Calculated properties

DFT-r2SCAN gives a (2 1 1) slab of FeIr<sub>3</sub> intermetallic in Pm-3m a surface energy γ of 2.71 J/m2.
When GeTe (R3m) is measured, the linear thermal expansion coefficient is 23 10⁻⁶/K (298 K). r2SCAN+rVV10, quasi-harmonic to first order predicts that α-GeTe has a mean linear thermal expansion coefficient at 300 K from r2SCAN of 14.1 ×10⁻⁶ K⁻¹, an average linear thermal expansion coefficient from 300 to 1000 K calculated with r2SCAN of 14.2 ×10⁻⁶ K⁻¹, a Grüneisen γ (300 K, r²SCAN) of 0.96, a thermal pressure coefficient αK_T at 300 K calculated with r²SCAN of 1.43 MPa/K, a linear thermal expansion coefficient along the a axis at 300 K (r2SCAN) of 17.2 ×10⁻⁶ K⁻¹ and a linear thermal expansion coefficient along the b axis at 300 K (r2SCAN) of 17.2 ×10⁻⁶ K⁻¹.
Boltzmann equation in the hybrid HSE06, with Rb's mass set to 7 predicts that RbYTe2 in P63/mmc (temperature: 300, mass of: Rb, mass: 7.0) has a ⟨κ<sub>l</sub>⟩ (300 K, BTE, HSE06, one element assigned a different mass) of 3.13 W/(m·K), a lattice thermal conductivity along the most conductive direction at 300 K from the Boltzmann transport equation (HSE06, atomic mass of one element changed) of 3.81 W/(m·K), a lattice thermal conductivity along the least conductive direction at 300 K (BTE, HSE06, atomic mass of one element changed) of 1.77 W/(m·K), a κ<sub>L</sub>,max/κ<sub>L</sub>,min at 300 K (HSE06 phonon BTE, mass of one element altered) of 2.15, an average κ<sub>L</sub> without isotope scattering at 300 K (HSE06 BTE, one element's mass modified) of 3.18 W/(m·K) and a mean relative phonon linewidth at 300 K (BTE, HSE06, one element's mass changed) of 2.45 %.
Boltzmann equation in r2SCAN+U predicts that MnTi<sub>2</sub>O<sub>10</sub>P<sub>2</sub> in P2<sub>1</sub>/c has an off-diagonal share of the phonon thermal conductivity at 300 K in an r2SCAN+U BTE calculation of 14.16 % and a r2SCAN+U BTE mode-averaged phonon linewidth normalized by frequency at 300 K of 2.08 %.
vdW-DF-cx predicts that BiSiTe3 in P-31m has a ΔE<sub>f</sub> of -0.15 eV/atom.
r2SCAN, with independent particles predicts that niobium chromium nitride (Nb<sub>3</sub>Cr<sub>3</sub>N) in Fd-3m has a film extinction coefficient at 193 nm of 2.52 and a thin-film refractive index (n) at λ = 193 nm of 1.29.
DFT-r2SCAN predicts that MgCu<sub>2</sub>GeSe<sub>4</sub> in I-42m has a ΔE<sub>f</sub> of -0.58 eV/atom.
linear response in r2SCAN gives magnesium zirconium nitride (MgZr<sub>4</sub>N<sub>5</sub>) in I4/m a λ<sub>ep</sub> (r2SCAN) of 0.51.